Crystal & System & Theory & Remark & Bader charge of the attacked Si [e] & Bader charge of the leaving C [e] & Bader charge of the molecule's Br [e] & Bader charge of the transferred H [e] \\
\hline
hydrogenated amorphous silicon carbonitride (SiCN:H) with 39% H (modelled as Si36N22C28H54) & reaction Si-CH3 + HBr → Si-Br + CH4 of one molecule with one Si-CH3 bond, at one 1.86 Å bond picked as typical, with the attacked Si bonded to 2 N and 2 C, and the leaving C to 3 H and 1 Si at angles of 110°, 110° and 113° to the bond, with the molecule beside it, before it reacts & r2SCAN+rVV10 & the glass is a bond-switching model & 2.97 & -0.72 & -0.23 & 0.17 \\